DFT results

Crystal  Case  Functional  pre-kick mean Si-N bond length to the surface [Å]  Si-F bond distance internal to the group, pre-kick [Å]  Total Bader charge of the group before recoil [e]  q(Si) of the kicked atom (Bader partitioning, before recoil) [e]  Mean Bader charge on the bonded N neighbors before the kick [e]
initially bare β-Si3N4(10-10), then modified (added HF: 0.8 per nm²)  recoil ejection of SiF from the surface, whole SiF group kicked along the outward surface normal, 3 Si–N bonds to the surface, group's Si atom 1.58 Å below the topmost atom, 1.32 nm² cell, 0 K  r²SCAN  1.72  1.59  2.29  3.14  -2.30